Simulation summary

isolated Ru adatom on Cu(111) with 25% Zr in the top layer by r²SCAN+rVV10 (remark: the adatom is metastable, as it's lower once it enters or rearranges the surface; the added element's arrangement is assumed) => shortest distance to an Zr atom at the most stable adsorption site 2.24 Å, elevation above the unadsorbed surface's outermost atom at the energetically lowest site 1.34 Å, Bader charge at the preferred adsorption site -0.78 e, adatom spin moment magnitude (Hirshfeld) at the preferred adsorption site 0.00 μB